Computed values

| Compound | Space group | Theory | Computed widest gap near the Fermi level [eV] | Computed gap between filled and empty levels [eV] |
|---|---|---|---|---|
| BAl3P2As2 | P3m1 | GGA-PBEsol | 0.589 | 0.589 |